r2SCAN+rVV10 run on hydrogenated amorphous SiC with 42 atomic percent hydrogen (simulated as Si40C44H60), one Kr atom, saddle point at one simulation cell's bottleneck, Si9C9 ring, centered 1.42 Å from the closest atom of the pristine glass, closest contact Kr···H = 2.16 Å (remark: the glass is a bond-switching model) finished: largest harmonic wavenumber of the guest species with the host immobilized = 200 cm^-1, 2nd largest harmonic wavenumber of the guest species with the host immobilized = 110 cm^-1
rev-vdW-DF2//r2SCAN+rVV10 run on SnF4(001), reaction Sn(py)2* + 4 F* → Sn vacancy + SnF4(py)2(g) (py = pyridine) at a top Sn atom (originally bonded to 6 F), 1.65 nm² cell (remark: not checked against measurements; a state may be metastable) finished: desorption energy of the etching product = 3.50 eV
CCSD(T) with measured sublimation enthalpies and rev-vdW-DF2's formation energy of the solid run on the reaction MoBr4(g) + 8 SiH2Cl2(g) → MoSi2(s) + 4 SiCl4(g) + 2 SiBr2(g) + 8 H2(g) finished: ΔH(298 K) of reaction = -2.17 eV
rev-vdW-DF2 run on the reaction Si3H8* → SiH3SiH2SiH2* + H* on Ni/Si-terminated NiSi(111) precovered with 2.6 Si per nm², 1.16 nm² cell (remark: this method missed its lab check on clean surfaces' barriers; it binds differently on the clean surface) finished: ΔE_a,app (covered − clean), with gas-phase reference states = 0.53 eV